First-principles data

## K2HfO3 (Cmc21)
r²SCAN results
density: 4.78 g/cm³
energy above the convex hull of competing phases: -23 meV per atom
cohesive energy: 5.48 eV atom⁻¹

## PbS2 (P2)
optB86b-vdW results
density: 5.90 g/cm³
energy above the convex hull of competing phases: 54 meV per atom

## PmPd2Tl (Fm-3m)
r²SCAN results
density: 11.36 g/cm³
energy above the convex hull of competing phases: 48 meV per atom
density of states at the Fermi level: 0.58 per eV per atom

## KNaLiAs (P-3m1)
r²SCAN results
density: 2.36 g/cm³
energy above the convex hull of competing phases: 33 meV per atom
cohesive energy: 2.19 eV atom⁻¹

## Ni2Rh2Ir (C2/m)
LDA results
density: 14.10 g/cm³
energy above the convex hull of competing phases: 24 meV per atom
density of states at the Fermi level: 1.26 per eV per atom

## Ta2Pt2InGa (P-4m2)
r²SCAN results
density: 13.55 g/cm³
energy above the convex hull of competing phases: 48 meV per atom
cohesive energy: 6.00 eV atom⁻¹

## Ca2AuN (Cmcm)
r²SCAN results
density: 6.16 g/cm³
energy above the convex hull of competing phases: -39 meV per atom
cohesive energy: 4.02 eV atom⁻¹
density of states at the Fermi level: 0.07 per eV per atom

## SmSbS3 (Pnma)
HSE06+D3 results
density: 5.72 g/cm³
energy above the convex hull of competing phases: 66 meV per atom